At the DFT-r2SCAN level, wurtzite BeTe (temperature: 300) shows a highest principal lattice thermal conductivity (LTC) at 300 K from an r2SCAN phonon BTE calculation of 61.47 W m-1 K-1, a κ_L (avg., isotopically pure, 300 K, r2SCAN-BTE) of 119.32 W m-1 K-1, a fractional four-phonon contribution to the inverse lifetime of heat-carrying phonons at 300 K from Boltzmann transport theory at the r2SCAN level of 10.3 %, a Λ_50 at 300 K (phonon BTE, r2SCAN) of 138.6 nm, a κ_L along a at 300 K (BTE, r2SCAN) of 61.47 W m-1 K-1 and a κ_L along b at 300 K (r2SCAN, phonon BTE) of 61.47 W m-1 K-1.
According to DFT-r2SCAN, CdIn2GeN4 in Cmc21 has a highest principal lattice thermal conductivity (LTC) at 300 K from an r2SCAN phonon BTE calculation of 33.68 W m-1 K-1.
At the r2SCAN+rVV10 level, cubic HgCd₃Te₄ in P4̄3m (temperature: 300) shows a highest principal lattice thermal conductivity (LTC) at 300 K from an r2SCAN phonon BTE calculation of 1.22 W m-1 K-1, a κ_L (avg., isotopically pure, 300 K, r2SCAN-BTE) of 1.23 W m-1 K-1, a four-phonon contribution to the total scattering rate of heat-carrying phonons at 300 K (dispersion-corrected r2SCAN) of 38 %, a Λ_50 at 300 K (phonon BTE, r2SCAN) of 13.8 nm, a κ_L along a at 300 K (BTE, r2SCAN) of 1.22 W m-1 K-1 and a κ_L along b at 300 K (r2SCAN, phonon BTE) of 1.22 W m-1 K-1.
According to r2SCAN+rVV10, CaPb4Te5 in I4/m (temperature: 300) has a highest principal lattice thermal conductivity (LTC) at 300 K from an r2SCAN phonon BTE calculation of 1.69 W m-1 K-1, a κ_L (avg., isotopically pure, 300 K, r2SCAN-BTE) of 1.43 W m-1 K-1, a fractional four-phonon contribution to the inverse lifetime of heat-carrying phonons at 300 K from Boltzmann transport theory at the r2SCAN level of 13.5 %, a Λ_50 at 300 K (phonon BTE, r2SCAN) of 17.4 nm, a κ_L along a at 300 K (BTE, r2SCAN) of 1.30 W m-1 K-1 and a κ_L along b at 300 K (r2SCAN, phonon BTE) of 1.30 W m-1 K-1.
According to r2SCAN+rVV10, trigonal Tl₂MnTeO₆ in P3̄1c (temperature: 300) (remark: without scattering by spins) has a highest principal lattice thermal conductivity (LTC) at 300 K from an r2SCAN phonon BTE calculation of 4.01 W m-1 K-1, a κ_L (avg., isotopically pure, 300 K, r2SCAN-BTE) of 2.96 W m-1 K-1, a κ_L along a at 300 K (BTE, r2SCAN) of 4.01 W m-1 K-1, a κ_L along b at 300 K (r2SCAN, phonon BTE) of 4.01 W m-1 K-1 and a κ_L,c(300 K) from DFT (r2SCAN) + phonon BTE of 0.79 W m-1 K-1.
According to DFT-r2SCAN, monoclinic Cu₂HgSiTeS₃ in Cm has a highest principal lattice thermal conductivity (LTC) at 300 K from an r2SCAN phonon BTE calculation of 1.18 W m-1 K-1.
At the DFT-r2SCAN level, RbSnBi in I-42d shows a highest principal lattice thermal conductivity (LTC) at 300 K from an r2SCAN phonon BTE calculation of 0.29 W m-1 K-1.
At the DFT-r2SCAN level, rhombohedral Cu₆HfTaTe₇I in R3m (temperature: 300) shows a highest principal lattice thermal conductivity (LTC) at 300 K from an r2SCAN phonon BTE calculation of 0.98 W m-1 K-1, a κ_L (avg., isotopically pure, 300 K, r2SCAN-BTE) of 0.76 W m-1 K-1, a fractional four-phonon contribution to the inverse lifetime of heat-carrying phonons at 300 K from Boltzmann transport theory at the r2SCAN level of 19.3 %, a Λ_50 at 300 K (phonon BTE, r2SCAN) of 27.0 nm, a κ_L along a at 300 K (BTE, r2SCAN) of 0.64 W m-1 K-1 and a κ_L along b at 300 K (r2SCAN, phonon BTE) of 0.64 W m-1 K-1.
According to DFT-r2SCAN, rhombohedral NiGeO₃ in R3̄ (temperature: 300) (remark: without scattering by spins) has a highest principal lattice thermal conductivity (LTC) at 300 K from an r2SCAN phonon BTE calculation of 18.33 W m-1 K-1, a κ_L (avg., isotopically pure, 300 K, r2SCAN-BTE) of 18.04 W m-1 K-1, a κ_L along a at 300 K (BTE, r2SCAN) of 18.33 W m-1 K-1, a κ_L along b at 300 K (r2SCAN, phonon BTE) of 18.33 W m-1 K-1 and a κ_L,c(300 K) from DFT (r2SCAN) + phonon BTE of 16.19 W m-1 K-1.
At the DFT-r2SCAN level, orthorhombic Ga₃GeCN₃ in Pmn2₁ (temperature: 300) shows a highest principal lattice thermal conductivity (LTC) at 300 K from an r2SCAN phonon BTE calculation of 131.29 W m-1 K-1, a κ_L (avg., isotopically pure, 300 K, r2SCAN-BTE) of 147.86 W m-1 K-1, a fractional four-phonon contribution to the inverse lifetime of heat-carrying phonons at 300 K from Boltzmann transport theory at the r2SCAN level of 3.4 %, a Λ_50 at 300 K (phonon BTE, r2SCAN) of 450.2 nm, a κ_L along a at 300 K (BTE, r2SCAN) of 125.54 W m-1 K-1 and a κ_L along b at 300 K (r2SCAN, phonon BTE) of 119.70 W m-1 K-1.
According to r2SCAN+rVV10, rhombohedral PdBr₂ in R3̄ has a highest principal lattice thermal conductivity (LTC) at 300 K from an r2SCAN phonon BTE calculation of 0.81 W m-1 K-1.
According to DFT-r2SCAN, tetragonal CdAl₂SiP₄ in I4̄2m (temperature: 300) has a highest principal lattice thermal conductivity (LTC) at 300 K from an r2SCAN phonon BTE calculation of 23.11 W m-1 K-1, a κ_L (avg., isotopically pure, 300 K, r2SCAN-BTE) of 23.10 W m-1 K-1, a fractional four-phonon contribution to the inverse lifetime of heat-carrying phonons at 300 K from Boltzmann transport theory at the r2SCAN level of 7.5 %, a Λ_50 at 300 K (phonon BTE, r2SCAN) of 375.1 nm, a κ_L along a at 300 K (BTE, r2SCAN) of 23.11 W m-1 K-1 and a κ_L along b at 300 K (r2SCAN, phonon BTE) of 23.11 W m-1 K-1.
According to r2SCAN+rVV10, orthorhombic CuHg₂GaTe₄ in Pmn2₁ (temperature: 300) has a highest principal lattice thermal conductivity (LTC) at 300 K from an r2SCAN phonon BTE calculation of 1.29 W m-1 K-1, a κ_L (avg., isotopically pure, 300 K, r2SCAN-BTE) of 1.05 W m-1 K-1, a four-phonon contribution to the total scattering rate of heat-carrying phonons at 300 K (dispersion-corrected r2SCAN) of 27 %, a Λ_50 at 300 K (phonon BTE, r2SCAN) of 28.5 nm, a κ_L along a at 300 K (BTE, r2SCAN) of 1.29 W m-1 K-1 and a κ_L along b at 300 K (r2SCAN, phonon BTE) of 0.81 W m-1 K-1.
At the r2SCAN+rVV10 level, cubic TlIn₃P₄ in P4̄3m (temperature: 300) shows a highest principal lattice thermal conductivity (LTC) at 300 K from an r2SCAN phonon BTE calculation of 21.28 W m-1 K-1, a κ_L (avg., isotopically pure, 300 K, r2SCAN-BTE) of 21.45 W m-1 K-1, a fractional four-phonon contribution to the inverse lifetime of heat-carrying phonons at 300 K from Boltzmann transport theory at the r2SCAN level of 28.4 %, a Λ_50 at 300 K (phonon BTE, r2SCAN) of 172.6 nm, a κ_L along a at 300 K (BTE, r2SCAN) of 21.28 W m-1 K-1 and a κ_L along b at 300 K (r2SCAN, phonon BTE) of 21.28 W m-1 K-1.
According to DFT-r2SCAN, Ti2Ta2O9 in Pmmn (temperature: 300) has a highest principal lattice thermal conductivity (LTC) at 300 K from an r2SCAN phonon BTE calculation of 9.03 W m-1 K-1, a κ_L (avg., isotopically pure, 300 K, r2SCAN-BTE) of 5.72 W m-1 K-1, a fractional four-phonon contribution to the inverse lifetime of heat-carrying phonons at 300 K from Boltzmann transport theory at the r2SCAN level of 8.3 %, a Λ_50 at 300 K (phonon BTE, r2SCAN) of 33.6 nm, a κ_L along a at 300 K (BTE, r2SCAN) of 2.91 W m-1 K-1 and a κ_L along b at 300 K (r2SCAN, phonon BTE) of 9.03 W m-1 K-1.
At the DFT-r2SCAN level, layered LiNbO₂ (temperature: 300) shows a highest principal lattice thermal conductivity (LTC) at 300 K from an r2SCAN phonon BTE calculation of 27.20 W m-1 K-1, a κ_L (avg., isotopically pure, 300 K, r2SCAN-BTE) of 20.15 W m-1 K-1, a fractional four-phonon contribution to the inverse lifetime of heat-carrying phonons at 300 K from Boltzmann transport theory at the r2SCAN level of 17.0 %, a Λ_50 at 300 K (phonon BTE, r2SCAN) of 22.2 nm, a κ_L along a at 300 K (BTE, r2SCAN) of 27.20 W m-1 K-1 and a κ_L along b at 300 K (r2SCAN, phonon BTE) of 27.20 W m-1 K-1.
According to DFT-r2SCAN, rhombohedral Cs₄HgGa₁₂Sb₆P₄ in R3̄ has a highest principal lattice thermal conductivity (LTC) at 300 K from an r2SCAN phonon BTE calculation of 1.35 W m-1 K-1.
At the DFT-r2SCAN level, orthorhombic LiBO₂ in Pna2₁ (temperature: 300) shows a highest principal lattice thermal conductivity (LTC) at 300 K from an r2SCAN phonon BTE calculation of 38.70 W m-1 K-1, a κ_L (avg., isotopically pure, 300 K, r2SCAN-BTE) of 37.70 W m-1 K-1, a fractional four-phonon contribution to the inverse lifetime of heat-carrying phonons at 300 K from Boltzmann transport theory at the r2SCAN level of 3.0 %, a Λ_50 at 300 K (phonon BTE, r2SCAN) of 104.4 nm, a κ_L along a at 300 K (BTE, r2SCAN) of 32.63 W m-1 K-1 and a κ_L along b at 300 K (r2SCAN, phonon BTE) of 38.70 W m-1 K-1.
According to DFT-r2SCAN, cubic Si₃(BO₃)₄ in I4̄3d (temperature: 300) has a highest principal lattice thermal conductivity (LTC) at 300 K from an r2SCAN phonon BTE calculation of 1.34 W m-1 K-1, a κ_L (avg., isotopically pure, 300 K, r2SCAN-BTE) of 1.35 W m-1 K-1, a fractional four-phonon contribution to the inverse lifetime of heat-carrying phonons at 300 K from Boltzmann transport theory at the r2SCAN level of 39.9 %, a Λ_50 at 300 K (phonon BTE, r2SCAN) of 4.2 nm, a κ_L along a at 300 K (BTE, r2SCAN) of 1.34 W m-1 K-1 and a κ_L along b at 300 K (r2SCAN, phonon BTE) of 1.34 W m-1 K-1.
According to DFT-r2SCAN, rhombohedral CaTiTa₃V₂Co₂Ru₄Sb₇ in R3m (temperature: 300) has a highest principal lattice thermal conductivity (LTC) at 300 K from an r2SCAN phonon BTE calculation of 8.93 W m-1 K-1, a κ_L (avg., isotopically pure, 300 K, r2SCAN-BTE) of 6.95 W m-1 K-1, a fractional four-phonon contribution to the inverse lifetime of heat-carrying phonons at 300 K from Boltzmann transport theory at the r2SCAN level of 3.5 %, a Λ_50 at 300 K (phonon BTE, r2SCAN) of 50.8 nm, a κ_L along a at 300 K (BTE, r2SCAN) of 8.93 W m-1 K-1 and a κ_L along b at 300 K (r2SCAN, phonon BTE) of 8.93 W m-1 K-1.
At the DFT-r2SCAN level, rhombohedral Al₆Ge₄O₁₅ in R3 (temperature: 300) shows a highest principal lattice thermal conductivity (LTC) at 300 K from an r2SCAN phonon BTE calculation of 28.60 W m-1 K-1, a κ_L (avg., isotopically pure, 300 K, r2SCAN-BTE) of 24.90 W m-1 K-1, a fractional four-phonon contribution to the inverse lifetime of heat-carrying phonons at 300 K from Boltzmann transport theory at the r2SCAN level of 1.5 %, a Λ_50 at 300 K (phonon BTE, r2SCAN) of 139.2 nm, a κ_L along a at 300 K (BTE, r2SCAN) of 28.60 W m-1 K-1 and a κ_L along b at 300 K (r2SCAN, phonon BTE) of 28.60 W m-1 K-1.
At the r2SCAN+rVV10 level, trigonal Mo₂AsTe₄ in P3̄m1 (temperature: 300) shows a highest principal lattice thermal conductivity (LTC) at 300 K from an r2SCAN phonon BTE calculation of 28.24 W m-1 K-1, a κ_L (avg., isotopically pure, 300 K, r2SCAN-BTE) of 20.28 W m-1 K-1, a fractional four-phonon contribution to the inverse lifetime of heat-carrying phonons at 300 K from Boltzmann transport theory at the r2SCAN level of 5.8 %, a Λ_50 at 300 K (phonon BTE, r2SCAN) of 96.2 nm, a κ_L along a at 300 K (BTE, r2SCAN) of 28.24 W m-1 K-1 and a κ_L along b at 300 K (r2SCAN, phonon BTE) of 28.24 W m-1 K-1.
According to r2SCAN+rVV10, rhombohedral NdClF₂ in R3̄m has a highest principal lattice thermal conductivity (LTC) at 300 K from an r2SCAN phonon BTE calculation of 2.74 W m-1 K-1.
At the r2SCAN+rVV10 level, monoclinic LiGe₃As₃ in C2/m (temperature: 300) shows a highest principal lattice thermal conductivity (LTC) at 300 K from an r2SCAN phonon BTE calculation of 14.19 W m-1 K-1, a κ_L (avg., isotopically pure, 300 K, r2SCAN-BTE) of 6.92 W m-1 K-1, a fractional four-phonon contribution to the inverse lifetime of heat-carrying phonons at 300 K from Boltzmann transport theory at the r2SCAN level of 16.2 %, a Λ_50 at 300 K (phonon BTE, r2SCAN) of 66.7 nm, a κ_L along a at 300 K (BTE, r2SCAN) of 2.61 W m-1 K-1 and a κ_L along b at 300 K (r2SCAN, phonon BTE) of 14.19 W m-1 K-1.